Simulation summary

Task: estimate the PBEsol result for Mg segregated to the coincidence interface between Mo(110) and N-terminated wurtzite AlN(000$\bar{1}$) (areal solute density 1/0.84 nm⁻², commensurate 6:5 surface cells, θ = 19.5°, ε(AlN) = 1.4%, -0.6%) (remark: not checked against measurements; an idealized interface, with no sites tried inside the AlN).
Answer: segregation energy from a substitutional site in bulk Mo (negative if bound) (most stable site) -1.05 eV

Q: What does r2SCAN give for Mg at the Σ3 (111)[1$\bar{1}$0] symmetric tilt grain boundary of bcc Mo (solute swapped for a Mo atom 1.9 Å from the plane of the boundary, one per 0.69 nm² of boundary area) (remark: this method missed its lab check)?
A: The segregation energy from a substitutional site in bulk Mo (negative if bound) is -0.24 eV.

Task: estimate the PBEsol result for Cu at the Mo(110)/TaN(0001) coincidence interface with N-terminated WC-type TaN (areal solute density 1/1.05 nm⁻², commensurate 15:14 surface cells, θ = 0.4°, ε(TaN) = 1.4%, -0.7%) (remark: not checked against measurements; an idealized interface, with no sites tried inside the TaN).
Answer: segregation energy from a substitutional site in bulk Mo (negative if bound) (most stable site) -0.40 eV

Q: What does r2SCAN give for Ge segregant at the coincidence interface between Mo(110) and β-Si$_3$N$_4$(0001) (solute occupying the most compressed Mo site, one per 1.05 nm², surface cells matched 15:2, rotated by 19.5°, Si$_3$N$_4$ strained 3.6% and 1.5%) (remark: not checked against measurements; an idealized interface, with no sites tried inside the Si3N4)?
A: The segregation energy from a substitutional site in bulk Mo (negative if bound) is 0.83 eV.

Task: estimate the RPBE result for In at the Mo(110)/α-quartz SiO$_2$(0001) coincidence interface with O-terminated SiO$_2$ (areal solute density 1/1.19 nm⁻², commensurate 17:6 surface cells, θ = 4.7°, ε(SiO$_2$) = -0.9%, -4.3%) (remark: not checked against measurements; an idealized interface, with no sites tried inside the SiO2; the partner has distorted).
Answer: segregation energy from a substitutional site in bulk Mo (negative if bound) (most stable site) -0.69 eV